Simulation summary

* a-Ga-Zn-O (cation ratio Ga:Zn = 2:1), Ga atom (bonded to 5 O; to 4 O without the defect; 2.49 Å from the defect) at interstitial H (charge -1; as a hydroxyl; nearest metals Ga at 2.5 Å, Ga at 2.5 Å, Ga at 2.6 Å, Ga at 3.0 Å and Ga at 3.1 Å): HSE06 on r²SCAN geometries (remark: such values missed their lab check; a learned potential made the glass; metals trap two of the electrons; includes a lasting rearrangement of the glass; the sign means little, as η is near 1) quadrupole coupling C_Q of ⁷¹Ga 9.1 MHz
* a-Ga-Zn-O (cation ratio Ga:Zn = 1:2), Ga atom (bonded to 4 O; 3.58 Å from the defect) at interstitial H (charge -1; as H on metal; nearest metals Zn at 1.6 Å, Zn at 1.7 Å, Ga at 2.7 Å, Zn at 3.0 Å and Ga at 3.5 Å): DFT (r2SCAN) (remark: such values missed their lab check; a learned potential made the glass; usually not the lowest form at this charge; includes a lasting rearrangement of the glass) quadrupole coupling C_Q of ⁷¹Ga -4.1 MHz, field-gradient asymmetry η 0.51